BaRbPTe4 (P2_1/m)
functional: r2SCAN+rVV10
Rb 4p orbital occupancy per atom: 6.0
mean energy of the filled rubidium 4p states measured from the valence band edge: -11.30 eV
Ba 5p orbital occupancy per atom: 6.0
mean energy of the filled barium 5p states measured from the valence band edge: -13.12 eV
P 3p orbital occupancy per atom: 3.2
mean energy of the filled phosphorus 3p states measured from the valence band edge: -5.67 eV

InBa5I4 (I4/m)
functional: r2SCAN+rVV10
I 5p orbital occupancy per atom: 5.7
normalized first moment of the occupied I 5p projected density of states about E_F: -5.39 eV

Au4NbTi (P4/mmm)
functional: DFT (r2SCAN)
Ti 3d orbital occupancy per atom: 2.9
normalized first moment of the occupied Ti 3d projected density of states about E_F: -1.98 eV
Nb 4d orbital occupancy per atom: 4.3
normalized first moment of the occupied Nb 4d projected density of states about E_F: -2.35 eV
Au 5d orbital occupancy per atom: 9.6
normalized first moment of the occupied Au 5d projected density of states about E_F: -4.90 eV

Cs2RbTl3Br6 (C2/m)
functional: r2SCAN+rVV10
Cs 5p orbital occupancy per atom: 6.0
mean energy of the filled cesium 5p states measured from the valence band edge: -7.03 eV
Rb 4p orbital occupancy per atom: 6.0
mean energy of the filled rubidium 4p states measured from the valence band edge: -9.58 eV
Tl 6s orbital occupancy per atom: 2.0
mean energy of the filled thallium 6s states measured from the valence band edge: -3.29 eV

Fe2Ca11N10 (Cm)
functional: DFT (r2SCAN)
Fe 3d orbital occupancy per atom: 6.2
mean energy of the filled iron 3d states measured from the valence band edge: -3.47 eV
N 2p orbital occupancy per atom: 4.6
mean energy of the filled nitrogen 2p states measured from the valence band edge: -2.15 eV

C10H6N12O8 (P21/c)
functional: r2SCAN+rVV10
C 2p orbital occupancy per atom: 2.5
mean energy of the filled carbon 2p states measured from the valence band edge: -5.42 eV
H 1s orbital occupancy per atom: 0.7
mean energy of the filled hydrogen 1s states measured from the valence band edge: -5.35 eV
O 2p orbital occupancy per atom: 4.1
mean energy of the filled oxygen 2p states measured from the valence band edge: -3.87 eV

La3Mg4Ni4 (Immm)
functional: DFT (r2SCAN)
La 5d orbital occupancy per atom: 2.7
normalized first moment of the occupied La 5d projected density of states about E_F: -1.97 eV
La 4f orbital occupancy per atom: 0.2
normalized first moment of the occupied La 4f projected density of states about E_F: -1.29 eV
Ni 3d orbital occupancy per atom: 9.0
normalized first moment of the occupied Ni 3d projected density of states about E_F: -1.62 eV

Ag2CuCa5 (Pbam)
functional: DFT (r2SCAN)
Cu 3d orbital occupancy per atom: 9.9
normalized first moment of the occupied Cu 3d projected density of states about E_F: -3.16 eV
Ag 4d orbital occupancy per atom: 9.9
normalized first moment of the occupied Ag 4d projected density of states about E_F: -5.02 eV

IrBiYO6 (P-31c)
functional: DFT (r2SCAN)
Ir 5d orbital occupancy per atom: 6.1
mean energy of the filled iridium 5d states measured from the valence band edge: -5.17 eV
O 2p orbital occupancy per atom: 4.9
mean energy of the filled oxygen 2p states measured from the valence band edge: -3.24 eV

InZnRhSr (R3m)
functional: DFT (r2SCAN)
Rh 4d orbital occupancy per atom: 8.8
normalized first moment of the occupied Rh 4d projected density of states about E_F: -1.94 eV
Zn 3d orbital occupancy per atom: 10
normalized first moment of the occupied Zn 3d projected density of states about E_F: -7.27 eV
In 5s orbital occupancy per atom: 1.5
normalized first moment of the occupied In 5s projected density of states about E_F: -5.50 eV

PuPoO4 (I4_1/amd)
functional: r2SCAN+U
Pu 6d orbital occupancy per atom: 1.3
mean energy of the filled plutonium 6d states measured from the valence band edge: -3.88 eV
Pu 5f orbital occupancy per atom: 4.7
mean energy of the filled plutonium 5f states measured from the valence band edge: -1.66 eV
Po 6p orbital occupancy per atom: 1.6
mean energy of the filled polonium 6p states measured from the valence band edge: -5.20 eV

Ba3In2Sn2 (Immm)
functional: DFT (r2SCAN)
Sn 5s orbital occupancy per atom: 1.5
normalized first moment of the occupied Sn 5s projected density of states about E_F: -7.04 eV
Sn 5p orbital occupancy per atom: 3.6
normalized first moment of the occupied Sn 5p projected density of states about E_F: -1.62 eV

CuNi9Cr2 (P4/mmm)
functional: DFT (r2SCAN)
Cr 3d orbital occupancy per atom: 5.1
normalized first moment of the occupied Cr 3d projected density of states about E_F: -2.48 eV
Ni 3d orbital occupancy per atom: 8.8
normalized first moment of the occupied Ni 3d projected density of states about E_F: -2.14 eV
Cu 3d orbital occupancy per atom: 9.7
normalized first moment of the occupied Cu 3d projected density of states about E_F: -2.98 eV

Re2CeBa3N8 (P-3m1)
functional: DFT (r2SCAN)
Re 5d orbital occupancy per atom: 4.4
mean energy of the filled rhenium 5d states measured from the valence band edge: -4.08 eV
N 2p orbital occupancy per atom: 4.1
mean energy of the filled nitrogen 2p states measured from the valence band edge: -2.12 eV

YN (P6_3/mmc)
functional: DFT (r2SCAN)
Y 4d orbital occupancy per atom: 1.4
mean energy of the filled yttrium 4d states measured from the valence band edge: -1.96 eV
N 2p orbital occupancy per atom: 4.2
mean energy of the filled nitrogen 2p states measured from the valence band edge: -1.76 eV

CuSr2O4 (I4/mmm)
functional: DFT (r2SCAN)
Cu 3d orbital occupancy per atom: 8.8
normalized first moment of the occupied Cu 3d projected density of states about E_F: -3.85 eV
O 2p orbital occupancy per atom: 5.1
normalized first moment of the occupied O 2p projected density of states about E_F: -1.83 eV

BaPdInGe2 (I4mm)
functional: DFT (r2SCAN)
In 5p orbital occupancy per atom: 2.2
normalized first moment of the occupied In 5p projected density of states about E_F: -3.16 eV
Ge 4s orbital occupancy per atom: 1.6
normalized first moment of the occupied Ge 4s projected density of states about E_F: -8.13 eV
Ge 4p orbital occupancy per atom: 2.9
normalized first moment of the occupied Ge 4p projected density of states about E_F: -2.66 eV

CaCu(CO3)2 (P-1)
functional: r2SCAN+U
Cu 3d orbital occupancy per atom: 9.2
mean energy of the filled copper 3d states measured from the valence band edge: -3.33 eV
C 2p orbital occupancy per atom: 1.4
mean energy of the filled carbon 2p states measured from the valence band edge: -6.38 eV
O 2p orbital occupancy per atom: 4.9
mean energy of the filled oxygen 2p states measured from the valence band edge: -3.54 eV

AgLaCa2 (P4mm)
functional: DFT (r2SCAN)
La 5d orbital occupancy per atom: 2.5
normalized first moment of the occupied La 5d projected density of states about E_F: -1.08 eV
La 4f orbital occupancy per atom: 0.1
normalized first moment of the occupied La 4f projected density of states about E_F: -1.02 eV
Ag 4d orbital occupancy per atom: 9.8
normalized first moment of the occupied Ag 4d projected density of states about E_F: -5.01 eV

Sn4AuPt3Ca2 (P-4m2)
functional: DFT (r2SCAN)
Pt 5d orbital occupancy per atom: 9.2
normalized first moment of the occupied Pt 5d projected density of states about E_F: -3.55 eV
Au 5d orbital occupancy per atom: 9.7
normalized first moment of the occupied Au 5d projected density of states about E_F: -5.19 eV
Sn 5s orbital occupancy per atom: 1.5
normalized first moment of the occupied Sn 5s projected density of states about E_F: -7.87 eV

RbAc(SO4)2 (P-1)
functional: DFT (r2SCAN)
Rb 4p orbital occupancy per atom: 6.0
mean energy of the filled rubidium 4p states measured from the valence band edge: -7.57 eV
Ac 6d orbital occupancy per atom: 1.0
mean energy of the filled actinium 6d states measured from the valence band edge: -3.89 eV
Ac 5f orbital occupancy per atom: 0.4
mean energy of the filled actinium 5f states measured from the valence band edge: -3.08 eV

C5H5CuIN3O2 (P2_1/c)
functional: r2SCAN+rVV10
Cu 3d orbital occupancy per atom: 9.8
mean energy of the filled copper 3d states measured from the valence band edge: -1.62 eV
C 2p orbital occupancy per atom: 2.3
mean energy of the filled carbon 2p states measured from the valence band edge: -6.69 eV
O 2p orbital occupancy per atom: 4.3
mean energy of the filled oxygen 2p states measured from the valence band edge: -5.33 eV

NpTh2K3N6 (C2/m)
functional: DFT (r2SCAN)
K 3p orbital occupancy per atom: 6.0
mean energy of the filled potassium 3p states measured from the valence band edge: -14.24 eV
Th 6d orbital occupancy per atom: 1.8
mean energy of the filled thorium 6d states measured from the valence band edge: -2.31 eV
Th 5f orbital occupancy per atom: 0.7
mean energy of the filled thorium 5f states measured from the valence band edge: -1.33 eV

KCsO (R3m)
functional: r2SCAN+rVV10
Cs 5p orbital occupancy per atom: 5.9
mean energy of the filled cesium 5p states measured from the valence band edge: -8.54 eV
K 3p orbital occupancy per atom: 6.0
mean energy of the filled potassium 3p states measured from the valence band edge: -13.49 eV
O 2p orbital occupancy per atom: 5.4
mean energy of the filled oxygen 2p states measured from the valence band edge: -0.34 eV

Th2Ni17-type Zn17Y2
functional: DFT (r2SCAN)
Y 4d orbital occupancy per atom: 3.1
normalized first moment of the occupied Y 4d projected density of states about E_F: -2.11 eV
Zn 3d orbital occupancy per atom: 10
normalized first moment of the occupied Zn 3d projected density of states about E_F: -7.79 eV

PdSe2 (C2/m)
functional: DFT (r2SCAN)
Pd 4d orbital occupancy per atom: 8.9
normalized first moment of the occupied Pd 4d projected density of states about E_F: -3.53 eV
Se 4p orbital occupancy per atom: 4.2
normalized first moment of the occupied Se 4p projected density of states about E_F: -4.06 eV

phosphophyllite (Zn2Fe(PO4)2·4H2O)
functional: r2SCAN+U
P 3p orbital occupancy per atom: 1.0
mean energy of the filled phosphorus 3p states measured from the valence band edge: -6.64 eV
O 2p orbital occupancy per atom: 5.1
mean energy of the filled oxygen 2p states measured from the valence band edge: -4.86 eV

ordered Mg0.5Zn0.5Al2 (Pmmm)
functional: DFT (r2SCAN)
Zn 3d orbital occupancy per atom: 9.9
normalized first moment of the occupied Zn 3d projected density of states about E_F: -7.90 eV
Al 3p orbital occupancy per atom: 2.4
normalized first moment of the occupied Al 3p projected density of states about E_F: -4.06 eV

SnPt6Mn (P4/mmm)
functional: DFT (r2SCAN)
Sn 5p orbital occupancy per atom: 2.5
normalized first moment of the occupied Sn 5p projected density of states about E_F: -5.21 eV

CuNi4La (Cmmm)
functional: DFT (r2SCAN)
Cu 3d orbital occupancy per atom: 9.7
normalized first moment of the occupied Cu 3d projected density of states about E_F: -3.07 eV

Ru3Ta2Zr (P4/mmm)
functional: DFT (r2SCAN)
Zr 4d orbital occupancy per atom: 2.9
normalized first moment of the occupied Zr 4d projected density of states about E_F: -2.43 eV
Ta 5d orbital occupancy per atom: 3.7
normalized first moment of the occupied Ta 5d projected density of states about E_F: -3.75 eV
Ru 4d orbital occupancy per atom: 7.3
normalized first moment of the occupied Ru 4d projected density of states about E_F: -3.31 eV

Pt6La4O19 (I23)
functional: DFT (r2SCAN)
La 5d orbital occupancy per atom: 1.0
normalized first moment of the occupied La 5d projected density of states about E_F: -3.46 eV
La 4f orbital occupancy per atom: 0.2
normalized first moment of the occupied La 4f projected density of states about E_F: -2.48 eV
Pt 5d orbital occupancy per atom: 7.5
normalized first moment of the occupied Pt 5d projected density of states about E_F: -4.16 eV